First-principles data

- orthorhombic AlYGeO5(201) slab in Pbam, outermost layer O, subsurface O, from the bulk band edges: HSE06 electron affinity 1.85 eV
- cubic Sn3Ca(111) slab in Pm-3m, outermost layer Sn3Ca, subsurface Sn3Ca: r2SCAN tensile surface stress averaged over directions 0.6 N/m
- monoclinic Ir3Si5 in P2_1/c, V(Ir) center, on the 4e position, fractional coordinates 0.05, 0.25, 0.26: r2SCAN with HSE06 band edges (remark: further charges may be stable) zero phonon line (hole capture at charge -3) 1.00 eV, relaxation energy (hole capture at charge -3) 0.14 eV, mean phonon energy (hole capture at charge -3) 31 meV, lower bound on the Huang Rhys factor (hole capture at charge -3) 4.6, classical barrier to nonradiative capture (hole capture at charge -3) 1.29 eV, emission peak if radiative (hole capture at charge -3) 0.86 eV
- monoclinic CuSrSbOSe2 in P2_1/m, vanadium-for-copper substitution: r2SCAN with HSE06 band edges (remark: further charges may be stable) unpaired electrons (charge -4) 4